At the LDA level, BiGaF$_{6}$ [R-3] (remark: doubtful: it relaxed to a cell whose proportions differ from the given one's by over 8%) shows a volume of 13.3 Å3/atom.
According to r²SCAN, K$_{2}$SrOsO$_{6}$ [Fm-3m] (remark: doubtful) has a hole effective mass (harmonic mean over directions) of 2.815 m_0.
At the r2SCAN+D3(BJ) level, CsRbNa$_{2}$Zr$_{2}$O$_{6}$ [Amm2] (remark: doubtful: it includes the strain energy of another functional's geometry) shows an E$_{form}$ of -2.75 eV/atom.
At the PBEsol level, KAlSe2 [I-42d] shows a volume of 28.1 Å3/atom.
According to HSE06, Ti$_{6}$Al$_{3}$CN$_{2}$ [C2/m] has an E$_{form}$ of -1.08 eV/atom.
At the vdW-DF3-opt2 level, LiMgSc$_{2}$Pt$_{2}$ [P-1] shows a volume of 17.6 Å3/atom.
According to HSE06, GaMoO$_{4}$F [P4/nmm] (at 4 GPa) has a computed bandgap energy of 4.67 eV.
At the optB88-vdW level, MoRuCu [I4mm] shows a DOS within ~0.2 eV of E$_{F}$ of 0.995 states/eV per atom and a mean magnitude of the group velocity on the Fermi surface of 2.410 10⁵ m/s.
According to PBEsol, LaInF$_{6}$ [Fm-3m] has a polycrystalline Poisson's ratio ν (Hill average) of 0.345.
According to PBEsol, SrCa2TeO6 [R-3] has a B$_{0}$ of 105 GPa.
According to DD-PBE0, HfGe$_{3}$O$_{8}$ [P2/m] has a computed bandgap energy of 4.04 eV.
According to PBEsol, Hf$_{2}$S [P-3m1] has a Θ$_{D}$ (elastic) of 295.9 K.
At the WC level, Mg$_{4}$SSe$_{2}$Te [Pmm2] shows an E$_{form}$ of -1.18 eV/atom.
At the HSE06 level, VRuRhZn [F-43m] (remark: without LO-TO splitting) shows a highest-frequency Γ mode without LO–TO splitting of 246 cm⁻¹.
According to AM05, ZrTi$_{3}$N$_{2}$ [Imma] has a volume of 13.0 Å3/atom.
At the optPBE-vdW level, W$_{2}$Ge$_{3}$ [I4/mmm] shows a DOS within ~0.2 eV of E$_{F}$ of 0.516 states/eV per atom.
At the LDA level, NaLiCs2S2 [C2/m] shows a hole effective mass (harmonic mean over directions) of 0.986 m_0.
At the PBEsol level, SrYAgSe$_{3}$ [Cmcm] (on the lattice of SrLaAgSe3) shows a computed min. direct gap of 1.602 eV.
At the optB88-vdW level, Cs3RbPd2Te4 [C2] (remark: doubtful) shows an average electron effective mass of 0.56 m_0.
At the SCAN+rVV10 level, La$_{5}$LuIn$_{2}$N$_{2}$ [I4/mmm] shows a DOS within ~0.2 eV of E$_{F}$ of 0.463 states/eV per atom.
According to PBEsol, Hf$_{2}$ZrMoSi$_{2}$ [Fmm2] has a volume of 17.2 Å3/atom.
According to HSE06, CaAuCuSi2 [I-4m2] has a B$_{0}$ of 98 GPa.
According to r²SCAN, LuZn$_{3}$InO$_{6}$ [R3m] has an average electron effective mass of 0.23 m_0.
According to HSE06, FePdPt2 [P4/mmm] has a volume of 14.6 Å3/atom.
According to PET-OMat-S (machine-learned potential), LaYRu$_{2}$Si$_{2}$ [P4mm] has a G$_{Hill}$ of 42.08 GPa, an E$_{Hill}$ of 105.8 GPa, a C$_{11}$ of 190.8 GPa, a C$_{12}$ of 69.82 GPa, a C$_{13}$ of 41.39 GPa and a C$_{33}$ of 67.11 GPa.
According to PBEsol+SOC, Gd$_{2}$Si$_{2}$O$_{7}$ [C2/m] (at 5 GPa) has a largest single-site spin moment (m$_{max}$) of 6.739 μ_B and a highest atom-resolved orbital moment m$_{L}$ in absolute value of 0.015 μ_B.
At the MVS level, LuLi$_{2}$GaS$_{4}$ [I-4] shows an average electron effective mass of 0.69 m_0.
At the MS-PBEl level, ZrTiGe [I4/mmm] shows a volume of 18.1 Å3/atom.
At the SevenNet-l3i5 (machine-learned potential) level, In$_{3}$Al$_{2}$NP$_{4}$ [Imm2] shows a volume of 21.4 Å3/atom.
At the PBEsol level, Cu4PtAl5 [P4/mmm] shows an E$_{form}$ of -0.34 eV/atom.
According to PBEsol, W3NbGeSi7 [P4mm] has a wavenumber of the lowest-lying optical phonon at the Brillouin zone centre (negative if imaginary) of 90.04 cm⁻¹, a phonon-induced electrical resistivity parallel to the basal plane at room temperature of 16.64 μΩ-cm, a c-axis ρ$_{e}$-ph at room temperature of 33.10 μΩ-cm, a λ of 0.182 and an electronic mean free path at room temperature of 16.66 nm.
According to PET-OMAD-S (machine-learned potential), CsCu$_{3}$SSe [P3m1] has a B$_{0}$ of 18 GPa.